DFT results

Calculations on B on Si's site next to interstitial Cr in diamond cubic Si [Fd-3m] (charge 0, spin 5/2, about C3v symmetry, nucleus: Si with 1 B at 2.16 Å, 3 Si at 2.37 to 2.46 Å and 1 Cr at 2.59 Å, 2.59 Å from the atom with the most spin, mean of 3 alike) with PBEsol on HSE06 geometries (remark: the isotropic part lacks core polarization) yield a ²⁹Si isotropic hyperfine coupling constant of 3.22 MHz and an axial component b of the ²⁹Si hyperfine tensor (A∥ = a + 2b) of -1.76 MHz.